Relaxed structures from a DFT study of an O vacancy near the interface of amorphous Al2O3 on amorphous SiO2

They can include metastable forms and reference structures, such as a clean host or a free molecule. Learned potentials proposed many of the starting structures, and made any amorphous part.

A reaction's end (Al52H2O148Si35), relaxed in HSE06:
237
Lattice="11 0 0 0 11 0 0 0 24.3453" pbc="T T T"
Al 5.342 0.998 0.125
Al 2.371 8.414 0.058
Al 2.489 2.904 0.155
O 2.865 6.333 0.216
Si 7.101 7.41 0.257
O 1.035 1.945 0.382
Si 8.87 5.141 0.416
O 4.176 8.697 0.387
O 4.067 2.159 0.515
Al 5.974 4.82 0.591
O 2.377 10.289 0.615
Al 0.875 0.209 0.779
Al 10.499 2.793 0.857
O 7.621 4.347 1.15
O 9.441 1.513 1.205
O 6.043 6.542 1.188
Al 9.829 7.754 1.232
O 8.068 8.299 1.256
O 9.537 6.025 1.639
Al 3.83 10.01 1.625
O 5.132 0.196 1.74
O 1.849 7.99 1.703
O 2.625 3.685 1.781
Al 2.373 6.313 1.945
O 5.419 4.102 2.082
Al 4.159 2.939 2.188
O 10.907 3.537 2.402
O 0.615 10.851 2.524
Al 8.499 1.257 2.588
O 10.505 8.516 2.604
Al 7.397 9.087 2.842
O 7.481 10.831 2.796
Al 5.418 6.771 2.926
Al 1.246 9.178 2.886
Al 7.115 4.107 3
Al 10.304 5.137 2.991
O 1.176 5.526 2.95
O 5.791 8.456 2.966
O 7.074 2.265 3.099
Al 1.503 3.681 3.205
O 3.673 6.431 3.195
O 3.062 9.864 3.192
Al 5.916 0.859 3.266
O 4.403 1.985 3.64
O 8.743 4.379 3.689
Al 0.313 0.866 3.933
O 1.641 1.995 3.91
O 6.352 5.606 3.928
O 9.595 1.35 3.983
O 8.379 8.387 4.094
O 10.154 6.258 4.324
Al 10.183 7.985 4.337
O 2.75 4.064 4.444
O 0.967 8.538 4.524
Al 3.855 10.282 4.697
O 5.537 10.833 4.688
Al 3.023 5.748 4.79
Al 3.144 2.335 4.996
Al 9.122 5.185 5.347
Al 9.407 2.379 5.412
O 10.86 3.34 5.403
O 0.241 10.885 5.461
O 2.982 0.53 5.607
O 3.553 8.801 5.631
O 4.403 5.702 5.822
Al 6.215 5.936 5.758
Al 7.883 8.21 5.806
O 7.99 6.384 6.001
Al 1.866 8.321 5.979
O 8.37 3.645 6.063
O 1.993 6.584 6.138
O 7.969 10.037 6.11
Al 6.499 0.027 6.23
O 6.1 7.724 6.17
O 9.826 8.338 6.186
Al 9.685 10.43 6.439
Al 1.585 0.142 6.593
O 6.562 1.663 6.609
O 9.498 1.238 6.735
O 3.526 2.957 6.692
O 10.284 5.484 6.733
Al 4.726 8.521 6.901
Al 10.978 3.936 7.02
O 6.096 4.588 7.014
Al 7.107 3.165 7.153
Al 4.338 4.548 7.269
O 5.597 9.992 7.266
O 1.686 9.508 7.36
Al 9.809 6.914 7.623
O 1.264 1.454 7.699
O 1.547 4.233 7.678
Al 1.844 5.942 7.867
Al 2.512 2.807 8.239
O 10.11 10.485 8.179
Al 10.505 1.317 8.324
O 3.555 5.881 8.33
O 10.128 3.114 8.367
O 0.458 6.963 8.467
O 8.747 8.124 8.517
O 3.997 8.748 8.531
O 8.706 5.709 8.757
O 7.364 3.304 8.951
O 4.263 3.631 8.976
Al 2.43 9.38 9.02
Al 5.703 9.609 9.008
Al 8.921 9.717 9.219
Al 8.981 4.058 9.33
O 7.312 10.399 9.321
Al 7.738 7.008 9.425
O 5.046 0.115 9.722
O 6.22 7.932 9.651
Al 5.841 3.663 9.832
O 1.941 2.716 9.931
O 2.42 10.852 9.976
Al 3.739 5.341 10.117
O 1.77 5.452 10.143
O 10.826 1.035 10.165
Al 0.683 6.873 10.245
O 1.905 8.2 10.308
O 5.634 5.304 10.393
Al 6.659 0.649 10.513
Al 1.572 1.233 10.808
O 9.515 9.871 10.825
O 8.286 1.222 10.921
O 9.776 4.164 10.875
O 5.92 2.416 11.101
O 4.016 6.861 11.137
Al 4.017 10.824 11.114
Si 9.646 0.415 11.192
O 7.788 6.762 11.155
O 10.328 7.259 11.19
Al 1.539 3.953 11.253
Al 5.872 6.979 11.255
Si 2.939 7.974 11.622
O 3.337 4.149 11.667
O 3.699 9.312 11.873
O 5.798 10.933 11.942
O 3.071 0.961 12.08
O 0.947 2.367 12.177
O 7.597 3.988 12.225
Si 9.067 7.08 12.159
Si 9.178 4.293 12.372
Si 6.441 2.971 12.591
O 0.922 4.956 12.564
O 10.194 0.621 12.697
O 2.002 7.375 12.772
O 6.041 7.749 12.836
O 9.271 5.747 13.042
O 8.603 8.243 13.173
Si 10.787 2.009 13.292
O 5.321 3.88 13.322
Si 3.717 4.03 13.263
O 9.734 3.194 13.383
Si 6.101 0.254 13.496
O 6.852 1.704 13.51
Si 1.65 5.972 13.547
Si 3.245 1.106 13.707
Si 7.111 8.416 13.838
O 3.136 2.692 13.992
O 3.081 5.308 14.024
O 6.919 10.034 14.102
O 4.661 0.499 14.194
O 2.158 0.227 14.493
O 0.162 1.751 14.829
O 0.684 6.358 14.751
O 7.074 7.816 15.333
Si 1.048 0.651 15.597
O 0.243 10.379 16.113
Si 10.99 6.499 16.181
O 9.814 5.413 16.439
O 10.37 7.977 16.363
O 1.777 1.348 16.833
O 6.044 0.105 16.904
H 5.288 10.507 16.876
Si 6.979 7.97 16.961
H 5.734 0.997 17.114
Si 10.639 9.334 17.189
O 1.156 6.303 17.267
O 5.437 7.522 17.334
O 8.228 1.143 17.569
O 7.757 6.649 17.555
O 1.812 3.791 17.686
Si 8.841 5.484 17.746
O 9.303 9.902 17.846
Si 7.774 10.472 17.842
O 8.233 3.962 17.956
O 3.178 8.427 17.958
Si 1.89 2.261 18.136
Si 1.907 5.297 18.253
O 3.451 5.796 18.257
Si 4.228 7.233 18.325
O 0.644 9.035 18.415
Si 8.065 2.442 18.552
O 3.336 1.965 18.808
O 9.762 6.058 18.963
Si 2.12 9.031 19.017
O 0.783 1.816 19.249
O 6.554 2.178 19.163
O 2.52 10.542 19.342
O 7.174 10.605 19.374
O 1.143 5.28 19.692
O 9.075 2.372 19.839
Si 3.32 0.797 19.935
O 4.675 7.339 19.893
Si 6.348 0.823 20.061
O 4.815 0.36 20.187
Si 10.679 5.738 20.256
O 2.265 8.117 20.35
Si 0.829 1.44 20.842
O 9.744 4.675 21.02
Si 3.593 7.538 21.087
O 2.427 1.324 21.203
Si 9.558 3.116 21.203
O 0.08 0.099 21.312
O 10.953 6.819 21.392
O 6.71 1.141 21.57
O 0.031 2.587 21.641
O 3.333 6.193 21.93
O 4.218 8.632 22.099
O 9.941 8.996 22.106
O 8.469 2.868 22.366
Si 10.174 10.521 22.542
Si 10.988 7.862 22.609
O 8.784 0.295 22.746
Si 7.717 1.491 22.76
O 1.502 8.318 22.942
O 2.475 4.064 23.266
Si 3.406 5.365 23.314
Si 5.02 9.141 23.368
O 5.087 10.71 23.384
O 6.434 8.357 23.516
O 4.938 4.915 23.607
O 7.967 6.218 23.891
O 10.434 7.365 24.043
O 10.87 10.477 23.98
O 6.853 1.716 24.101
O 9.958 4.141 24.225

A reaction's end (Al52H2O148Si35), relaxed in HSE06:
237
Lattice="11 0 0 0 11 0 0 0 24.3453" pbc="T T T"
Al 5.327 1.04 0.092
Al 2.472 2.947 0.148
Al 2.38 8.47 0.062
O 2.866 6.389 0.215
Si 7.122 7.472 0.26
O 4.176 8.775 0.309
O 1.014 1.989 0.374
Si 8.893 5.221 0.439
O 4.045 2.187 0.498
Al 5.985 4.862 0.583
O 2.364 10.35 0.621
Al 0.856 0.256 0.793
Al 10.489 2.851 0.867
O 7.639 4.406 1.138
O 9.415 1.584 1.209
O 6.066 6.587 1.181
Al 9.851 7.821 1.241
O 8.09 8.364 1.255
Al 3.829 10.058 1.604
O 5.138 0.233 1.709
O 9.529 6.105 1.673
O 1.882 8.052 1.715
O 2.626 3.722 1.774
Al 2.379 6.366 1.944
O 5.426 4.133 2.064
Al 4.161 2.971 2.168
O 10.907 3.575 2.424
O 0.615 10.906 2.54
Al 8.491 1.301 2.595
O 10.522 8.569 2.618
Al 7.405 9.129 2.839
O 7.477 10.872 2.797
O 1.183 5.571 2.942
Al 5.43 6.81 2.92
Al 1.258 9.235 2.894
Al 7.119 4.143 2.993
Al 10.312 5.185 2.994
O 5.798 8.495 2.951
O 7.068 2.307 3.103
Al 1.512 3.721 3.197
O 3.684 6.467 3.19
O 3.074 9.913 3.181
Al 5.91 0.894 3.252
O 4.398 2.015 3.622
O 8.743 4.425 3.685
Al 0.307 0.918 3.948
O 1.643 2.036 3.907
O 6.349 5.636 3.926
O 9.581 1.376 3.992
O 8.383 8.411 4.087
O 10.168 6.289 4.34
Al 10.194 8.018 4.338
O 2.757 4.102 4.436
O 0.976 8.579 4.527
Al 3.856 10.316 4.691
O 5.536 10.868 4.68
Al 3.032 5.783 4.782
Al 3.14 2.365 4.985
Al 9.12 5.205 5.344
Al 9.39 2.381 5.436
O 10.856 3.314 5.428
O 0.232 10.92 5.468
O 2.976 0.557 5.602
O 3.554 8.827 5.615
O 4.398 5.739 5.833
Al 6.212 5.957 5.758
Al 7.883 8.23 5.795
O 7.993 6.405 6.01
Al 1.872 8.348 5.975
O 8.36 3.664 6.061
O 1.99 6.61 6.127
O 6.1 7.748 6.149
O 7.963 10.052 6.109
Al 6.495 0.046 6.224
O 9.826 8.362 6.184
Al 9.681 10.439 6.446
Al 1.583 0.164 6.593
O 6.554 1.681 6.612
O 3.511 2.982 6.68
O 10.288 5.487 6.726
O 9.473 1.24 6.756
Al 4.723 8.535 6.883
Al 10.962 3.932 7.033
O 6.085 4.606 7.011
Al 7.096 3.184 7.155
Al 4.327 4.56 7.266
O 5.588 10.008 7.258
O 1.681 9.525 7.354
Al 9.803 6.917 7.61
O 1.256 1.466 7.708
O 1.529 4.242 7.683
Al 1.821 5.953 7.836
Al 2.505 2.821 8.242
O 10.11 10.486 8.186
Al 10.497 1.318 8.335
O 3.518 5.865 8.337
O 10.111 3.114 8.378
O 0.446 6.966 8.464
O 8.758 8.122 8.52
O 3.983 8.746 8.513
O 8.706 5.703 8.746
O 7.342 3.311 8.956
O 4.242 3.61 8.967
Al 2.416 9.377 9.015
Al 5.697 9.598 8.994
Al 8.928 9.713 9.228
Al 8.962 4.055 9.336
O 7.309 10.37 9.329
Al 7.742 7.003 9.406
O 6.205 7.898 9.594
O 5.045 0.095 9.725
Al 5.811 3.633 9.841
O 1.924 2.732 9.932
O 2.415 10.853 9.963
Al 3.689 5.32 10.12
O 10.824 1.03 10.171
O 1.727 5.45 10.182
Al 0.65 6.874 10.246
O 1.865 8.208 10.309
O 5.587 5.273 10.391
Al 6.658 0.616 10.521
Al 1.574 1.241 10.797
O 9.518 9.863 10.837
O 8.283 1.206 10.913
O 9.755 4.163 10.883
O 5.905 2.372 11.101
O 7.755 6.736 11.134
O 3.969 6.863 11.088
Al 4.002 10.808 11.103
Si 9.647 0.41 11.199
Al 5.821 6.947 11.177
O 10.292 7.248 11.204
Al 1.513 3.955 11.279
Si 2.905 7.967 11.618
O 3.32 4.146 11.676
O 3.652 9.312 11.877
O 5.81 10.865 11.942
O 3.083 0.982 12.048
O 0.933 2.365 12.169
O 7.571 3.947 12.223
Si 9.019 7.052 12.157
Si 9.146 4.272 12.375
Si 6.431 2.914 12.598
O 0.912 4.934 12.627
O 10.185 0.62 12.708
O 5.94 7.741 12.733
O 1.986 7.356 12.778
O 9.232 5.726 13.047
O 8.502 8.185 13.189
Si 10.781 2.014 13.291
O 5.309 3.817 13.329
Si 3.71 4.013 13.27
O 9.708 3.18 13.384
Si 6.071 0.201 13.499
O 6.858 1.634 13.497
Si 1.659 5.961 13.583
Si 3.232 1.105 13.68
Si 6.983 8.317 13.794
O 3.101 2.684 13.988
O 3.104 5.305 14.032
O 4.636 0.487 14.168
O 6.823 9.935 14.151
O 2.122 0.21 14.412
O 0.184 1.793 14.823
O 0.738 6.357 14.829
O 6.817 7.563 15.214
Si 1.05 0.648 15.542
H 7.228 10.418 15.886
O 0.187 10.398 16.009
Si 0.039 6.529 16.253
O 10.434 8.011 16.432
O 9.821 5.513 16.556
O 7.073 10.915 16.693
O 1.801 1.26 16.805
Si 6.527 7.482 16.805
O 5.234 6.564 17.178
Si 10.696 9.406 17.182
O 1.14 6.254 17.389
H 6.291 8.813 17.352
O 7.769 6.806 17.558
O 8.716 1.621 17.746
O 1.459 3.655 17.721
O 9.344 10.004 17.819
Si 8.15 0.093 17.87
Si 8.867 5.696 17.858
O 3.219 8.079 17.851
Si 1.76 2.139 18.134
O 8.206 4.257 18.116
Si 4.124 6.796 18.311
O 0.805 9.176 18.335
Si 1.701 5.112 18.361
O 3.268 5.437 18.501
Si 8.181 2.788 18.731
O 3.206 2.018 18.847
Si 2.309 8.961 18.864
O 2.952 10.414 19.059
O 0.689 1.529 19.208
O 6.648 2.442 19.161
O 9.684 6.233 19.158
O 7.37 10.972 19.309
Si 3.39 0.747 19.837
O 0.943 5.126 19.785
O 4.697 7.135 19.81
Si 6.439 1.089 20.041
O 9.127 2.669 20.032
O 4.924 0.602 20.197
O 2.375 8.161 20.28
Si 10.61 5.798 20.414
Si 0.804 1.36 20.829
Si 3.678 7.53 21.021
O 2.378 1.006 21.11
O 9.733 4.81 21.345
O 10.83 0.244 21.443
Si 9.744 3.217 21.41
O 0.09 6.909 21.433
O 6.837 1.436 21.542
O 0.288 2.722 21.54
O 3.33 6.258 21.943
O 4.375 8.641 21.969
O 9.928 8.993 22.167
O 8.845 2.673 22.63
Si 0.057 7.938 22.653
Si 10.027 10.515 22.654
Si 7.759 1.492 22.844
O 8.543 0.088 22.897
O 1.554 8.468 22.925
O 2.485 4.115 23.268
Si 3.412 5.418 23.315
Si 5.054 9.195 23.297
O 5.122 10.769 23.311
O 6.462 8.418 23.522
O 4.947 4.973 23.603
O 8.019 6.301 23.895
O 6.821 1.813 24.114
O 10.561 7.412 24.099
O 10.78 10.504 24.066
O 10.024 4.255 24.278
